First-principles data

- orthorhombic ZnPt2Co (space group Pmmm): r²SCAN average Bader volume of Co 10.1 Å^3, average Bader volume of Pt 17.7 Å^3, average Bader volume of Zn 10.1 Å^3
- orthorhombic La7PN5 (space group Cmcm): r²SCAN average Bader volume of La 22.0 Å^3, average Bader volume of P 30.8 Å^3, average Bader volume of N 16.8 Å^3
- orthorhombic Zn3LaGe (space group Cmcm): r²SCAN average Bader volume of La 22.7 Å^3, average Bader volume of Zn 17.0 Å^3, average Bader volume of Ge 22.5 Å^3
- monoclinic calcium metaphosphate (space group Cc): r²SCAN average Bader volume of Ca 12.3 Å^3, average Bader volume of P 2.8 Å^3, average Bader volume of O 16.2 Å^3
- MoCrGaC (space group P63mc): r²SCAN average Bader volume of Mo 13.9 Å^3, average Bader volume of Cr 9.8 Å^3, average Bader volume of Ga 17.2 Å^3, average Bader volume of C 9.7 Å^3
- monoclinic NiTa5 (space group C2/m): r²SCAN average Bader volume of Ta 17.1 Å^3, average Bader volume of Ni 15.6 Å^3
- orthorhombic PtTiZr (space group Amm2): r²SCAN average Bader volume of Zr 16.3 Å^3, average Bader volume of Ti 13.9 Å^3, average Bader volume of Pt 24.0 Å^3
- triclinic Cu2Rh2Ni7 (space group P-1): r²SCAN average Bader volume of Ni 10.8 Å^3, average Bader volume of Rh 14.5 Å^3, average Bader volume of Cu 10.6 Å^3
- hexagonal Ni2ThH2 (space group P6/mmm): r²SCAN average Bader volume of Th 20.1 Å^3, average Bader volume of Ni 13.6 Å^3, average Bader volume of H 4.6 Å^3
- orthorhombic Ga4Ag (space group Cmcm): r²SCAN average Bader volume of Ag 19.1 Å^3, average Bader volume of Ga 18.6 Å^3
- trigonal CoCdCaF6 (space group P-31c): r2SCAN+U average Bader volume of Ca 11.8 Å^3, average Bader volume of Cd 14.7 Å^3, average Bader volume of Co 9.3 Å^3, average Bader volume of F 14.8 Å^3
- cubic AlV6Sb (space group Pm-3): r²SCAN average Bader volume of V 13.1 Å^3, average Bader volume of Al 13.0 Å^3, average Bader volume of Sb 22.8 Å^3
- cubic SnRu6La12 (space group Im-3): r²SCAN average Bader volume of La 27.6 Å^3, average Bader volume of Ru 26.4 Å^3, average Bader volume of Sn 49.9 Å^3
- orthorhombic ScNaCl4 (space group Pbcn): r2SCAN+rVV10 average Bader volume of Na 9.2 Å^3, average Bader volume of Sc 9.6 Å^3, average Bader volume of Cl 32.2 Å^3
- rhombohedral CuPd2Mg4 (space group R-3m): r²SCAN average Bader volume of Mg 6.7 Å^3, average Bader volume of Pd 37.4 Å^3, average Bader volume of Cu 20.5 Å^3
- orthorhombic ScMnZnS4 (space group Imma): r²SCAN average Bader volume of Zn 13.5 Å^3, average Bader volume of Mn 10.2 Å^3, average Bader volume of Sc 9.8 Å^3, average Bader volume of S 25.8 Å^3